Task: estimate the r2SCAN+rVV10 result for an O atom (bonded to H and C) of intact adsorbed acetic acid on bare Ru(0001) (coverage 0.99 per nm²).
Answer: interatomic distance between bonded O and H atoms 1.01 Å, interatomic distance between bonded O and C atoms 1.31 Å and height relative to the topmost heavy atom of the surface before adsorption 3.1 Å

Task: estimate the r2SCAN+rVV10 result for a surface O atom (bonded to H, and to Si of the adsorbate; accepting an H bond from O, donating an H bond to O; 0.9 Å above the adsorbate-free surface's top heavy atom) beside reacted SiH2 (turned into H3OSi (with OH from the slab, on Si)) on hydroxylated α-cristobalite SiO2(101) (single silanols, 4.9 OH/nm²) (coverage 0.61 × 10¹⁴ cm⁻²) (remark: other products may be lower).
Answer: interatomic distance between bonded O and H atoms 0.97 Å, O–Si bond length to the adsorbate 1.66 Å, H···acceptor distance of the hydrogen bond donated to O 1.87 Å and length of the hydrogen bond accepted from oxygen, measured between H and the acceptor 1.78 Å

Task: estimate the r2SCAN+rVV10 result for an O atom (bonded to H and C, and to Al of the surface) of intact adsorbed tBuOH on non-crystalline Al2O3 carrying 7.2 OH per nm² of surface (coverage 0.90 × 10¹⁴ cm⁻²) (remark: one small patch, and a learned potential made the glass; the surface is metastable, as it has a lower form).
Answer: interatomic distance between bonded O and H atoms 0.97 Å, interatomic distance between bonded O and C atoms 1.47 Å, bond length between adsorbate O and surface Al 1.99 Å and height relative to the topmost heavy atom of the surface before adsorption 0.0 Å

Task: estimate the r2SCAN+rVV10 result for an O atom (bonded to H and O, and to Mo of the surface; donating an H bond to O) of intact adsorbed H2O2 on O-covered Mo(110) (0.50 ML, threefold sites, 2×1) (coverage 0.89 × 10¹⁴ cm⁻²) (remark: at best metastable, as a reacted form is lower).
Answer: interatomic distance between bonded O and H atoms 0.98 Å, d(O–O) 1.47 Å, bond length between adsorbate O and surface Mo 2.37 Å, H···acceptor distance of the hydrogen bond donated to O 2.21 Å and height relative to the topmost heavy atom of the surface before adsorption 1.1 Å